Task: estimate the DFT-LDA result for zinc blende Sn0.5Ge0.5.
Answer: D(EF) 0.038 states/eV per atom, G_Hill 32.67 GPa, VRH Young's modulus 82.09 GPa, stiffness matrix element C11 87.16 GPa, stiffness matrix element C12 40.59 GPa and stiffness matrix element C44 41.00 GPa

Q: What does r2SCAN meta-GGA give for Bi2O5 [Cmmm]?
A: The D(EF) is 0.357 states/eV per atom.